[r2SCAN] monoclinic ZrO₂, Zr-site Ag (Ag_{Zr}), defect charge of +1 (remark: metastable, as the same atoms form a lower defect; the ground state's spin is unsure): Bader charge of Zr (one atom 3.5 Å from the defect's centre) = 2.67 e, Bader charge of O (one atom 3.5 Å from the defect's centre) = -1.30 e, Bader charge of Zr (one atom 3.6 Å from the defect's centre) = 2.68 e, Bader charge of Zr (one atom 3.7 Å from the defect's centre) = 2.66 e, Bader charge of O (one atom 3.7 Å from the defect's centre) = -1.30 e, Bader charge of O (one atom 4.3 Å from the defect's centre) = -1.32 e